DFT results

hexagonal Cu₆AuSn in P-6m2; MS2 (remark: doubtful: it includes the strain energy of another functional's geometry); ΔHf -0.04 eV/atom
tetragonal MgPd₄Ag₄ in I4/mmm; WC (remark: doubtful: it includes the strain energy of another functional's geometry); ΔHf -0.18 eV/atom
hexagonal VIr₃ in P6₃/mmc; BLYP (remark: doubtful: it includes the strain energy of another functional's geometry); ΔHf -0.47 eV/atom
trigonal Ba₂H₃I in P-3m1; PET-OMAD-S (machine-learned potential); ΔHf -0.94 eV/atom
trigonal MgCd₃Se₃Te in P3m1; HSE06; ΔHf -0.86 eV/atom
monoclinic Zr₆C₂N₃O in C2/m; r²SCAN; ΔHf -1.85 eV/atom
tetragonal Ni₄InSn₆ in I-42m; r²SCAN; ΔHf -0.04 eV/atom
orthorhombic ZrTi₂Pt₄Si₄ in Imm2; PBEsol; ΔHf -0.94 eV/atom
tetragonal BaTaNb₃O₆ in I4/mmm; SevenNet-l3i5 (machine-learned potential); ΔHf -2.39 eV/atom
orthorhombic VW₄Sn in Amm2; r²SCAN; ΔHf 0.28 eV/atom
rhombohedral Co₃Cu₄ in R-3m; MACE-MPA-0 (machine-learned potential); ΔHf 0.12 eV/atom
tetragonal YCo₂Si₂ in I4/mmm; r²SCAN; ΔHf -0.79 eV/atom
rhombohedral Bi₂SbTe in R-3m; r²SCAN (remark: doubtful: it includes the strain energy of another functional's geometry); ΔHf -0.02 eV/atom
cubic Fe₁₂Si₃Ge in Pm-3m; SevenNet-0 (machine-learned potential); ΔHf -0.33 eV/atom
SrPd4Si4 in I4/m; r²SCAN; ΔHf -0.66 eV/atom
triclinic Cd₃Hg₂STe₄ in P1; SevenNet-l3i5+D3(BJ) (machine-learned potential); ΔHf -0.30 eV/atom
FeNiRh4S8 in F-43m; MACE-MPA-0 (machine-learned potential); ΔHf -0.45 eV/atom
CaAu2Al in R-3m; PBEsol; ΔHf -0.63 eV/atom
rhombohedral BaSr₂CaZr₂Ti₂O₁₂ in R3m; r²SCAN; ΔHf -3.51 eV/atom
orthorhombic TiNi₃Al₆ in Amm2; MACE-MPA-0 (machine-learned potential); ΔHf -0.41 eV/atom
hexagonal BaCaAs₂ in P-62m; PBEsol; ΔHf -1.05 eV/atom
monoclinic HfLi₂Au₂Hg in Cm; PBEsol; ΔHf -0.35 eV/atom
cubic Nb₃Al₂C in P4₁32; r2SCAN+D3(BJ)-ATM+SOC; ΔHf -0.58 eV/atom
monoclinic Ba₄SbBr₅ in C2/m; r2SCAN+SOC (remark: doubtful: it includes the strain energy of another functional's geometry); ΔHf -2.30 eV/atom
CdZnSe2 in Pmn21; HSE06; ΔHf -0.80 eV/atom
tetragonal ZrTi₂AgN in P4/mmm; OFR2 (remark: doubtful: it includes the strain energy of another functional's geometry); ΔHf -0.86 eV/atom
Sr3In4Ge2 in C2/m; r²SCAN; ΔHf -0.57 eV/atom
orthorhombic CuGa₃AsPTe₂ in I2₁2₁2₁; rVV10 (remark: doubtful: it includes the strain energy of another functional's geometry); ΔHf -0.26 eV/atom
ZrTiSe2Te2 in Pm, sheet, 1 layer; HSE06+D3(BJ) (remark: doubtful: it includes the strain energy of another functional's geometry); ΔHf -0.95 eV/atom
WRhPt in I4mm; PBEsol; ΔHf -0.26 eV/atom
triclinic Li₄Ga₄S₄Te₃Se in P1; r2SCAN+SOC (remark: doubtful: it includes the strain energy of another functional's geometry); ΔHf -0.99 eV/atom
orthorhombic Ca₈BiAs₃O₂ in Amm2; r²SCAN; ΔHf -1.89 eV/atom